Simulation summary

B at the Σ3 (111)[1$\bar{1}$0] STGB in bcc W (interstitial, 5.75 solute atoms per nm²) was studied in r2SCAN, where its shortest B-W distance equals 2.20 Å, its Bader charge of the B solute equals -1.07 e and its expansion normal to the boundary, relative to the clean one equals 0.15 Å.